Simulation summary

- hexagonal lanthanum sesquioxide, Sn in an interstitial position, at the energy minimum of the migration path: DFT-HSE06 (remark: not checked against measurements) lowest principal value of the elastic dipole (positive if it expands the crystal) (charge 0) 19.6 eV, middle principal value of the elastic dipole (positive if it expands the crystal) (charge 0) 30.5 eV, highest principal value of the elastic dipole (positive if it expands the crystal) (charge 0) 35.8 eV
- monoclinic indium gallium zinc oxide in P2/m, #10, vacancy–N complex (Va_In–N_O), cation-ordered supercell, global-minimum configuration found per charge state: DFT-HSE06 (remark: the supercell may bias an open shell's anisotropy; not checked against measurements) lowest principal value of the elastic dipole (positive if it expands the crystal) (charge 0) 0.6 eV, middle principal value of the elastic dipole (positive if it expands the crystal) (charge 0) 6.7 eV, highest principal value of the elastic dipole (positive if it expands the crystal) (charge 0) 16.0 eV
- diamond (carbon), B–B complex (B_C–B_C), lowest formation energy configuration for each q: DFT-HSE06 lowest principal value of the elastic dipole (positive if it expands the crystal) (charge 0) 7.5 eV, middle principal value of the elastic dipole (positive if it expands the crystal) (charge 0) 15.3 eV, highest principal value of the elastic dipole (positive if it expands the crystal) (charge 0) 15.3 eV
- wurtzite beryllium monoxide, substitutional F on the O site, lowest formation energy configuration for each q: DFT-r2SCAN (remark: not checked against measurements) lowest principal value of the elastic dipole (positive if it expands the crystal) (charge +1, Fermi level at the valence band top) 0.8 eV, middle principal value of the elastic dipole (positive if it expands the crystal) (charge +1, Fermi level at the valence band top) 0.8 eV, highest principal value of the elastic dipole (positive if it expands the crystal) (charge +1, Fermi level at the valence band top) 7.0 eV
- monoclinic HfO2 in P21/c, Pb on Hf's site, in its lowest form at each charge: HSEsol (remark: the supercell may bias an open shell's anisotropy; not checked against measurements) lowest principal value of the elastic dipole (positive if it expands the crystal) (charge +1, Fermi level at the valence band top) 2.0 eV, middle principal value of the elastic dipole (positive if it expands the crystal) (charge +1, Fermi level at the valence band top) 7.8 eV, highest principal value of the elastic dipole (positive if it expands the crystal) (charge +1, Fermi level at the valence band top) 10.2 eV
- argutite (germanium(IV) oxide), substitutional Zn on the Ge site, lowest formation energy configuration for each q: DFT-HSE06 (remark: not checked against measurements) lowest principal value of the elastic dipole (positive if it expands the crystal) (charge -2, Fermi level at the valence band top) 7.5 eV, middle principal value of the elastic dipole (positive if it expands the crystal) (charge -2, Fermi level at the valence band top) 14.4 eV, highest principal value of the elastic dipole (positive if it expands the crystal) (charge -2, Fermi level at the valence band top) 16.5 eV
- diamond cubic elemental silicon, Cl in an interstitial position, at the energy minimum of the migration path: DFT-HSE06 (remark: the same calculation in r2SCAN missed its lab check) lowest principal value of the elastic dipole (positive if it expands the crystal) (charge +1, Fermi level at the valence band top) 5.0 eV, middle principal value of the elastic dipole (positive if it expands the crystal) (charge +1, Fermi level at the valence band top) 6.3 eV, highest principal value of the elastic dipole (positive if it expands the crystal) (charge +1, Fermi level at the valence band top) 26.4 eV
- cubic aluminium arsenide, vacant As site, lowest formation energy configuration for each q: DD-r2SCAN (remark: not checked against measurements) lowest principal value of the elastic dipole (positive if it expands the crystal) (charge -1, Fermi level at the valence band top) -16.4 eV, middle principal value of the elastic dipole (positive if it expands the crystal) (charge -1, Fermi level at the valence band top) -16.4 eV, highest principal value of the elastic dipole (positive if it expands the crystal) (charge -1, Fermi level at the valence band top) -1.9 eV
- 4H-carborundum, Ti in an interstitial position, lowest formation energy configuration for each q: DFT-HSE06 (remark: not checked against measurements) lowest principal value of the elastic dipole (positive if it expands the crystal) (charge +2, Fermi level at the valence band top) 7.9 eV, middle principal value of the elastic dipole (positive if it expands the crystal) (charge +2, Fermi level at the valence band top) 22.6 eV, highest principal value of the elastic dipole (positive if it expands the crystal) (charge +2, Fermi level at the valence band top) 22.6 eV
- β-gallium sesquioxide in C2/m, #12, substitutional Nb on the Ga site, lowest formation energy configuration for each q: DFT-r2SCAN (remark: not checked against measurements) lowest principal value of the elastic dipole (positive if it expands the crystal) (charge +2, Fermi level at the valence band top) 4.3 eV, middle principal value of the elastic dipole (positive if it expands the crystal) (charge +2, Fermi level at the valence band top) 8.2 eV, highest principal value of the elastic dipole (positive if it expands the crystal) (charge +2, Fermi level at the valence band top) 8.2 eV
- β-Si3N4 in P63/m, interstitial Au, in the lowest form on its migration path: DFT-HSE06 (remark: not checked against measurements) lowest principal value of the elastic dipole (positive if it expands the crystal) (charge +1, Fermi level at the valence band top) 3.7 eV, middle principal value of the elastic dipole (positive if it expands the crystal) (charge +1, Fermi level at the valence band top) 9.2 eV, highest principal value of the elastic dipole (positive if it expands the crystal) (charge +1, Fermi level at the valence band top) 9.2 eV
- cubic Sc2O3 in Ia-3, vacancy of Sc next to interstitial H, in its lowest form at each charge: DFT-r2SCAN (remark: not checked against measurements) lowest principal value of the elastic dipole (positive if it expands the crystal) (charge -2, Fermi level at the valence band top) 1.9 eV, middle principal value of the elastic dipole (positive if it expands the crystal) (charge -2, Fermi level at the valence band top) 7.2 eV, highest principal value of the elastic dipole (positive if it expands the crystal) (charge -2, Fermi level at the valence band top) 7.4 eV
- cubic yttrium sesquioxide in Ia-3, #206, substitutional Si on the Y site, lowest formation energy configuration for each q: DD-r2SCAN (remark: not checked against measurements) lowest principal value of the elastic dipole (positive if it expands the crystal) (charge -1, Fermi level at the valence band top) -8.2 eV, middle principal value of the elastic dipole (positive if it expands the crystal) (charge -1, Fermi level at the valence band top) -4.5 eV, highest principal value of the elastic dipole (positive if it expands the crystal) (charge -1, Fermi level at the valence band top) 10.3 eV
- α-quartz silicon(IV) oxide, P–N complex (P_Si–N_O), lowest formation energy configuration for each q: DFT-r2SCAN (remark: not checked against measurements) lowest principal value of the elastic dipole (positive if it expands the crystal) (charge 0) -2.7 eV, middle principal value of the elastic dipole (positive if it expands the crystal) (charge 0) -0.9 eV, highest principal value of the elastic dipole (positive if it expands the crystal) (charge 0) 0.7 eV
- monoclinic zirconium(IV) oxide in P21/c, #14, substitutional Co on the Zr site, lowest formation energy configuration for each q: DFT-r2SCAN (remark: the supercell may bias an open shell's anisotropy; not checked against measurements) lowest principal value of the elastic dipole (positive if it expands the crystal) (charge -2, Fermi level at the valence band top) -2.9 eV, middle principal value of the elastic dipole (positive if it expands the crystal) (charge -2, Fermi level at the valence band top) -1.1 eV, highest principal value of the elastic dipole (positive if it expands the crystal) (charge -2, Fermi level at the valence band top) 6.7 eV
- wurtzite AlN in P63mc, C on N's site next to O on N's site, in its lowest form at each charge: DFT-HSE06 (remark: not checked against measurements) lowest principal value of the elastic dipole (positive if it expands the crystal) (charge 0) 3.0 eV, middle principal value of the elastic dipole (positive if it expands the crystal) (charge 0) 4.3 eV, highest principal value of the elastic dipole (positive if it expands the crystal) (charge 0) 5.2 eV
- zinc-blende GaAs in F-43m, B on As's site, in its lowest form at each charge: DFT-r2SCAN lowest principal value of the elastic dipole (positive if it expands the crystal) (charge 0) -16.4 eV, middle principal value of the elastic dipole (positive if it expands the crystal) (charge 0) -4.4 eV, highest principal value of the elastic dipole (positive if it expands the crystal) (charge 0) -4.4 eV
- α-aluminum(III) oxide, substitutional As on the Al site, lowest formation energy configuration for each q: DFT-HSE06 (remark: not checked against measurements) lowest principal value of the elastic dipole (positive if it expands the crystal) (charge +2, Fermi level at the valence band top) -1.6 eV, middle principal value of the elastic dipole (positive if it expands the crystal) (charge +2, Fermi level at the valence band top) -1.6 eV, highest principal value of the elastic dipole (positive if it expands the crystal) (charge +2, Fermi level at the valence band top) 14.7 eV
- cubic magnesium monoxide in Fm-3m, #225, vacant Mg site, lowest formation energy configuration for each q: DFT-HSE06 (remark: the supercell may bias an open shell's anisotropy; not checked against measurements) lowest principal value of the elastic dipole (positive if it expands the crystal) (charge 0) 0.3 eV, middle principal value of the elastic dipole (positive if it expands the crystal) (charge 0) 3.5 eV, highest principal value of the elastic dipole (positive if it expands the crystal) (charge 0) 3.5 eV
- α-cobalt metal, substitutional Pt impurity: DFT-PBEsol (remark: the same calculation in RPBE missed its lab check) lowest principal value of the elastic dipole (positive if it expands the crystal) 8.4 eV, middle principal value of the elastic dipole (positive if it expands the crystal) 9.1 eV, highest principal value of the elastic dipole (positive if it expands the crystal) 9.1 eV
- Rh in Fm-3m, Ag on Rh's site next to a vacancy of Rh, in the lowest form on its migration path: RPBE (remark: the same calculation in PBEsol missed its lab check) lowest principal value of the elastic dipole (positive if it expands the crystal) -3.0 eV, middle principal value of the elastic dipole (positive if it expands the crystal) -1.4 eV, highest principal value of the elastic dipole (positive if it expands the crystal) -0.6 eV
- C54 titanium disilicide in Fddd, #70, substitutional Cr on the Ti site: RPBE (remark: not checked against measurements) lowest principal value of the elastic dipole (positive if it expands the crystal) -7.1 eV, middle principal value of the elastic dipole (positive if it expands the crystal) -6.5 eV, highest principal value of the elastic dipole (positive if it expands the crystal) -5.5 eV
- wurtzite gallium mononitride, substitutional Ag on the Ga site, lowest formation energy configuration for each q: DFT-HSE06 (remark: not checked against measurements) lowest principal value of the elastic dipole (positive if it expands the crystal) (charge -1, Fermi level at the valence band top) 7.8 eV, middle principal value of the elastic dipole (positive if it expands the crystal) (charge -1, Fermi level at the valence band top) 11.0 eV, highest principal value of the elastic dipole (positive if it expands the crystal) (charge -1, Fermi level at the valence band top) 11.0 eV
- hcp elemental ruthenium in P63/mmc, #194, W–vacancy pair (Va_Ru–W_Ru), at the energy minimum of the migration path: DFT-PBEsol (remark: a rival form or path lies close; this method missed its lab check) lowest principal value of the elastic dipole (positive if it expands the crystal) -5.8 eV, middle principal value of the elastic dipole (positive if it expands the crystal) -4.2 eV, highest principal value of the elastic dipole (positive if it expands the crystal) -2.5 eV